Simulation summary

Crystal & Symmetry & Case & Method & Result \\
\hline
C15 CaIr$_2$ & - & in the unit cell of YIr$_2$ & r2SCAN meta-GGA & density of states within about 0.2 eV of the Fermi energy 0.895 states/eV per atom \\
RuCoNiAl3 & P4mm & - & DFT (PBEsol) & E$_{form}$ -0.65 eV per atom \\